rev-vdW-DF2 with spin-orbit coupling predicts that a 5-layer WS2 slab with the stacking sequence AbA-CaC-AcA-CaC-AbA (stacking sequence read from the bottom up, capital letters denote anions) (remark: not checked against measurements) has an electrostatic potential offset of layer 2 relative to layer 1 (averaged over each layer's atoms, layers labelled from the bottom) of 67.7 mV, an electrostatic potential offset of layer 3 relative to layer 2 (averaged over each layer's atoms, layers labelled from the bottom) of -0.2 mV, an electrostatic potential offset of layer 4 relative to layer 3 (averaged over each layer's atoms, layers labelled from the bottom) of 0.2 mV and an electrostatic potential offset of layer 5 relative to layer 4 (averaged over each layer's atoms, layers labelled from the bottom) of -67.7 mV.
LDA predicts that a 5-layer stack of WSe2 in AbA CaC BcB CbC BcB stacking (stacking sequence read from the bottom up, capital letters denote anions) (remark: not checked against measurements) has an electrostatic potential offset of layer 2 relative to layer 1 (averaged over each layer's atoms, layers labelled from the bottom) of 77.6 mV, an electrostatic potential offset of layer 3 relative to layer 2 (averaged over each layer's atoms, layers labelled from the bottom) of 64.1 mV, an electrostatic potential offset of layer 4 relative to layer 3 (averaged over each layer's atoms, layers labelled from the bottom) of 1.2 mV and an electrostatic potential offset of layer 5 relative to layer 4 (averaged over each layer's atoms, layers labelled from the bottom) of -13.1 mV.
rev-vdW-DF2 predicts that the AbA CaC AbA CaC AbA stacking polytype of 5-layer MoS2 (stacking sequence read from the bottom up, capital letters denote anions) (remark: not checked against measurements) has an electrostatic potential offset of layer 2 relative to layer 1 (averaged over each layer's atoms, layers labelled from the bottom) of 70.1 mV, an electrostatic potential offset of layer 3 relative to layer 2 (averaged over each layer's atoms, layers labelled from the bottom) of -60.1 mV, an electrostatic potential offset of layer 4 relative to layer 3 (averaged over each layer's atoms, layers labelled from the bottom) of 60.1 mV and an electrostatic potential offset of layer 5 relative to layer 4 (averaged over each layer's atoms, layers labelled from the bottom) of -70.1 mV.